First-principles data

| Compound | Space group | Case | Method | Remark | net reaction energy per atom removed [eV] |
|---|---|---|---|---|---|
| fivefold site of ScF$_3$(100) | - | reaction Sc* + 3 F* + 3 HCl(g) → Sc vacancy + ScCl3(g) + 3 HF(g) at a top Sc atom (originally bonded to 5 F), 1.62 nm² cell | r2SCAN+rVV10 | this method missed its lab check on which materials etch; the vacancy's form may be peculiar to r2SCAN+rVV10 | 5.81 |
| GaF$_3$(s) | R-3c | etch reaction GaF3(s) + 3 HI(g) → GaI3(g) + 3 HF(g) | HSE06-D3(BJ)//r2SCAN+rVV10 | only r2SCAN+rVV10 has a lab check's verdict | 0.48 |
| ZrF$_4$ (β polymorph), ($\bar{1}$11) surface | - | reaction Zr* + 4 F* + 2 HCl(g) → Zr vacancy + ZrF2Cl2(g) + 2 HF(g) at a top Zr atom (originally bonded to 6 F), 1.80 nm² cell | RPBE//r2SCAN+rVV10 | r2SCAN+rVV10 missed its lab check on which materials etch | 1.00 |
| HfF$_4$(s) | C2/c | etch reaction HfF4(s) + 2 HCl(g) → HfF2Cl2(g) + 2 HF(g) | ωB97M-V//r2SCAN+rVV10 | only r2SCAN+rVV10 has a lab check's verdict | 3.14 |
| amorphous AlF3 | - | reaction Al* + 3 F* + 2 HBr(g) → Al vacancy + AlFBr2(g) + 2 HF(g) at a top Al atom (originally bonded to 5 F), 1.39 nm² cell | RPBE//r2SCAN+rVV10 | r2SCAN+rVV10 missed its lab check on which materials etch; one site of one small amorphous model | 2.82 |
| unmodified α-Al$_2$O$_3$(0001) surface | - | reaction Al* + 3 HCl(g) + TMEDA(g) → Al vacancy holding 3 H + AlCl3(TMEDA)(g) (TMEDA = tetramethylethylenediamine) at a top Al atom (originally bonded to 3 O), 1.37 nm² cell | HSE06-D3(BJ)//r2SCAN+rVV10 | not checked against measurements | -3.05 |
| chlorinated monoclinic HfO2(-111), with 9.2 Cl per nm² | - | reaction Hf* + 4 Cl* + NH3(g) → Hf vacancy + HfCl4(NH3)(g) at a top Hf atom (originally bonded to 4 O and 3 Cl), 1.31 nm² cell | HSE06-D3(BJ)//r2SCAN+rVV10 | not checked against measurements; includes the strain of a crowded layer; may include a rearrangement of the surface | 0.85 |
| ZnF$_2$(s) | P42/mnm | etch reaction ZnF2(s) + 2 CO(g) → ZnF2(CO)2(g) | rev-vdW-DF2//r2SCAN+rVV10 | only r2SCAN+rVV10 has a lab check's verdict | 1.79 |
| LaF3(0001) | - | reaction La* + 3 F* + 2 iPrOH(g) → La vacancy + LaF(OiPr)2(g) + 2 HF(g) at a top La atom (originally bonded to 9 F), 1.33 nm² cell | HSE06-D3(BJ)//r2SCAN+rVV10 | r2SCAN+rVV10 missed its lab check on which materials etch | 7.04 |
| amorphous HfF$_4$ | - | reaction Hf* + 4 F* + 4 SiI4(g) → Hf vacancy + HfI4(g) + 4 SiFI3(g) at a top Hf atom (originally bonded to 6 F), 1.39 nm² cell | HSE06-D3(BJ)//r2SCAN+rVV10 | r2SCAN+rVV10 missed its lab check on which materials etch; one site of one small amorphous model | 2.05 |
| ZnCl$_2$(s) | Pna21 | etch reaction ZnCl2(s) + 2 CH3OH(g) → Zn(OCH3)2(g) + 2 HCl(g) | r2SCAN+rVV10 | - | 3.70 |
| (10$\bar{1}$0) surface of fluorinated wurtzite-type ZnO, 11.9 F atoms/nm² | - | reaction Zn* + 2 F* + N2H4(g) → Zn vacancy + ZnF2(N2H4)(g) at a top Zn atom (originally bonded to 4 F and 1 O), 1.34 nm² cell | HSE06-D3(BJ)//r2SCAN+rVV10 | not checked against measurements; the surface is metastable, as it has a lower form | 1.57 |
| amorphous AlOF | - | reaction Al* + 3 F* + 2 Al(CH3)3(g) → Al vacancy + 3 AlF(CH3)2(g) at a top Al atom (originally bonded to 4 F and 2 O), in a rebuilt form of the surface, 1.39 nm² cell | r2SCAN+rVV10 | this method missed its lab check on which materials etch; one site of one small amorphous model | 5.05 |
| fluorinated bixbyite In2O3(111), with 3.4 F per nm² | - | reaction In* + 3 F* + HCl(g) → In vacancy + InF2Cl(g) + HF(g) at a top In atom (originally bonded to 3 O and 3 F), 1.78 nm² cell | RPBE//r2SCAN+rVV10 | r2SCAN+rVV10 missed its lab check on which materials etch | 3.28 |
| CoCl2(10-14) with one added CoCl2 unit | - | reaction Co* + 2 Cl* + 2 pyridine(g) → CoCl2(py)2(g) (py = pyridine) at the added Co atom (originally bonded to 4 Cl), 1.49 nm² cell | HSE06-D3(BJ)//r2SCAN+rVV10 | not checked against measurements | -1.19 |